Q: What does DFT (r2SCAN) give for monoclinic LaPtH5 (P21, No. 4)?
A: The total magnetic moment per atom is 0.0 μB per atom.

Q: What does r2SCANh give for hexagonal Mg4TeSe3 (P63mc, No. 186)?
A: The calculated minimum direct energy gap is 3.66 eV, the calculated SOC-corrected band gap is 3.48 eV, the D_calc is 3.43 g cm⁻³ and the E_hull (compound itself excluded from the hull) is 11 meV per atom.

Q: What does DFT (r2SCAN) give for monoclinic Ba2YF7 (P21, No. 4)?
A: The D_calc is 4.76 g cm⁻³ and the energy of cohesion is 5.71 eV/atom.

Q: What does DFT (r2SCAN) give for rhombohedral La2Pt7 (R-3m, No. 166) (NM calculation)?
A: The D_calc is 15.85 g cm⁻³, the energy of cohesion is 6.25 eV/atom and the DOS at EF is 0.85 per eV per atom.

Q: What does rev-vdW-DF2 give for Li2HfS3 (P21/m)?
A: The ΔEf is -1.6 eV/atom.

Q: What does r2SCAN+rVV10 give for SrTaS3 (Pma2)?
A: The mean atomic volume is 22 A^3/atom.

Task: estimate the hybrid DFT (HSE06) result for orthorhombic Si2(CN2)N2 (Aea2, No. 41).
Answer: calculated minimum direct energy gap 5.82 eV

Q: What does HSEsol give for hexagonal BaHfTe3 (P63mc, No. 186)?
A: The ΔEf is -1.3 eV/atom.

Task: estimate the DFT (r2SCAN) result for orthorhombic Ta3B (Cmcm, No. 63).
Answer: D_calc 15.36 g cm⁻³, E_hull (compound itself excluded from the hull) 119 meV per atom, energy of cohesion 7.86 eV/atom and DOS at EF 0.47 per eV per atom

Task: estimate the DFT (r2SCAN) result for Mn2RuAl2 (I4/mmm).
Answer: D_calc 6.28 g cm⁻³, E_hull (compound itself excluded from the hull) 14 meV per atom, energy of cohesion 4.43 eV/atom and DOS at EF 0.27 per eV per atom

Q: What does r2SCAN+D4 give for trigonal Bi2Ge2As2Se3 (P-3m1, No. 164)?
A: The total magnetic moment per atom is 0.0 μB per atom.

As measured, MnF2 (P42/mnm) has a formation enthalpy of -189 kcal/mol (single crystal, 298 K).
Task: estimate the DFT (PBE) result for tetragonal MnF2 (I4/mcm, No. 140).
Answer: ΔEf -2.3 eV/atom

Task: estimate the DFT (r2SCAN) result for cubic MgNbF6.
Answer: ΔEf -3.5 eV/atom

Task: estimate the DFT (r2SCAN) result for monoclinic Mn7ThO12 (Pm, No. 6).
Answer: mean atomic volume 10 A^3/atom

Q: What does PBE+U linear response, mean field give for orthorhombic Co3F8 (Cmmm, No. 65) (transition: Curie)?
A: The linear-response mean-field estimate of the Curie point is 252 K.

Q: What does HSE06+D3 give for cubic perovskite RbGeBr3?
A: The total magnetic moment per atom is 0.0 μB per atom.

Task: estimate the hybrid DFT (HSE06) result for Rb2Ge2O3 (I213).
Answer: calculated minimum direct energy gap 2.53 eV

Q: What does r2SCAN+rVV10 give for orthorhombic FeC2N4H2 (Pnnm, No. 58)?
A: The D_calc is 2.45 g cm⁻³, the E_hull (compound itself excluded from the hull) is 180 meV per atom and the energy of cohesion is 4.90 eV/atom.

Task: estimate the r2SCAN+rVV10 result for orthorhombic Hg3IBr5 (Cmc21, No. 36).
Answer: calculated minimum direct energy gap 2.38 eV

Experimentally, TiO2 (phase not stated) has a formation enthalpy of -944.7 kJ/mol (298 K).
Q: What does hybrid DFT (HSE06) give for tetragonal TiO2 (I4/mmm, No. 139)?
A: The ΔEf is -3.2 eV/atom.

Q: What does DFT (r2SCAN) give for orthorhombic Y3O3BrCl2 (Pmmn, No. 59)?
A: The calculated Eg is 5.3 eV.

In experiments on Sn (I41/amd), the cohesive energy is 301.2 kJ/mol (sublimation enthalpy at 298 K). In experiments on Sn (white tin (tetragonal), I41/amd), the density is 7.31 g/cm³.
Q: What does r2SCAN+rVV10 give for Sn (P6/mmm)?
A: The D_calc is 7.29 g cm⁻³, the energy of cohesion is 3.39 eV/atom and the DOS at EF is 0.464 per eV per atom.

Task: estimate the DFT (PBE) result for tetragonal KMgSn (P4/nmm, No. 129).
Answer: mean atomic volume 34 A^3/atom

Task: estimate the DFT (r2SCAN) result for orthorhombic CoNiSi (Pnma, No. 62).
Answer: max. atomic moment 0.56 μB, magnetisation μ0M 0.24 T, Fermi-level spin polarization magnitude 37 % and ferromagnetic stabilization energy relative to the lowest competing magnetic order 7 meV per magnetic atom